Calculated properties

monoclinic SnPd3Sb (space group Cm) by r2SCAN => minimum Pd–Sn interatomic distance 2.57 Å, minimum Pd–Sb interatomic distance 2.68 Å
orthorhombic Bi2CaSe4 (space group Cmcm) by r2SCAN+rVV10 => minimum Bi–Se interatomic distance 2.84 Å, minimum Ca–Se interatomic distance 2.89 Å
Ra2TeF2 (space group I4/mmm) by r2SCAN+rVV10 => minimum Ra–F interatomic distance 2.72 Å, minimum Ra–Te interatomic distance 3.76 Å
V2MnRu (space group Fm-3m) by r2SCAN => minimum V–Mn interatomic distance 2.59 Å, minimum V–Ru interatomic distance 2.59 Å
RbNb(AsO4)2 (space group C2/m) by r2SCAN => minimum As–O interatomic distance 1.62 Å, minimum Nb–O interatomic distance 1.94 Å, minimum Rb–O interatomic distance 2.98 Å
orthorhombic BeCaB14 (space group Imma) by r2SCAN => B–B nearest-neighbor distance 1.75 Å, minimum Be–B interatomic distance 1.98 Å, minimum Ca–B interatomic distance 2.48 Å
BaPdGe2Si (space group I4mm) by r2SCAN => minimum Pd–Si interatomic distance 2.51 Å, minimum Pd–Ge interatomic distance 2.56 Å, minimum Ba–Si interatomic distance 3.39 Å
CsTmP4O12·6H2O (space group C2/c) by r2SCAN => minimum H–O interatomic distance 0.97 Å, minimum P–O interatomic distance 1.48 Å, minimum Tm–O interatomic distance 2.27 Å, minimum Cs–O interatomic distance 3.09 Å
ScMg4Zn5 (space group P4/mmm) by r2SCAN => minimum Mg–Zn interatomic distance 2.82 Å, minimum Sc–Zn interatomic distance 2.88 Å
monoclinic InTlNa2S4 (space group P2/m) by r2SCAN => minimum In–S interatomic distance 2.65 Å, minimum Tl–S interatomic distance 2.71 Å, minimum Na–S interatomic distance 2.86 Å
tetragonal SnNaSbBr6 (space group P4_2nm) by r2SCAN+rVV10 => minimum Sb–Br interatomic distance 2.80 Å, minimum Na–Br interatomic distance 2.92 Å, minimum Sn–Br interatomic distance 2.94 Å
HfSbH (space group P-6m2) by r2SCAN => minimum Hf–H interatomic distance 2.17 Å, minimum Hf–Sb interatomic distance 2.92 Å